First-principles data

formula & space group & system & theory & remark & result \\
\hline
TlBiO2 & P2/c & - & rev-vdW-DF2 & - & ρ 8.87 g/cm^3; energy relative to competing phases 29 meV atom⁻¹ \\
BaTeF$_{6}$ & P2$_{1}$/c & - & the Bethe-Salpeter equation (on r2SCAN's bands) & - & lowest singlet exciton binding energy from the Bethe–Salpeter equation 1.800 eV; singlet–triplet energy gap ΔE$_{ST}$ 1047.9 meV; first bright exciton's oscillator strength in its most strongly absorbed polarisation 6.7 per nm³; total oscillator strength f$_{tot}$ of the first bright exciton 2.24 per nm³; energy spacing from the lowest singlet exciton (S$_{1}$) to the first nondark one 0.000 meV; first bright exciton energy above S$_{1}$ 0.000 meV \\
Hf$_{3}$GeO$_{8}$ & I-42m & - & DD-r2SCANH with spin-orbit coupling & - & smallest vertical gap relative to the band gap E$_{g}$, both from DD-r2SCANH 0.15 eV \\
Cu$_{4}$S$_{5}$ & I-42m & - & r2SCAN+rVV10 & - & bulk modulus 97 GPa \\
Li$_{4}$Ti$_{4}$O$_{7}$N & Pmm2 & - & DFT-r2SCAN & - & max. atomic moment 0.34 μB; μ_0M_s 0.05 T; Fermi-level spin polarization magnitude 1 %; ferromagnetic stabilization energy relative to the lowest competing magnetic order -11.8 meV per magnetic atom \\
In$_{4}$Se & I4/m & (101) facet & r2SCAN+rVV10 & perhaps lowered by a distortion & specific surface energy 0.42 J/m² \\
Na$_{3}$Be$_{3}$GeAs$_{2}$ & P-62m & - & DFT-r2SCAN & - & bulk modulus 45 GPa \\
ZrBr2 & R-3m & temperature: 600, bands: hse06, carriers: electrons, doping: 19 & AMSET without the carriers' screening of phonons (r2SCAN's bands fitted to HSE06's, with spin-orbit coupling) & - & AMSET electron drift mobility at T = 600 K 116 cm²/(V s); AMSET electron mobility along the second-best axis at 600 K 113 cm²/(V s); POP share of the total electron scattering rate at 600 K (pure crystal) 47 %; Fröhlich scattering rate for electrons in the pristine material at 600 K 10.0 per ps; electron mobility at n = 10¹⁹ cm⁻³ and 600 K (AMSET) 50 cm²/(V s); electron conductivity σ$_{n}$ at 600 K (10¹⁹ electrons/cm³, AMSET) 80 S/cm \\
K$_{2}$NaAgAl$_{4}$S$_{8}$ & P2$_{1}$2$_{1}$2$_{1}$ & - & r2SCAN+rVV10 & - & magnetization M 0.00 μB/atom \\
CsVN$_{2}$ & Fd-3m & - & DFT-r2SCAN & - & bulk modulus 116 GPa \\
KBaPb2Hf2TiTaS12 & P1 & - & DFT-r2SCAN & - & magnetization M 0.00 μB/atom \\
Ni3CuAl5 & R3m & - & DFT-r2SCAN & - & theoretical band-gap energy 0.00 eV \\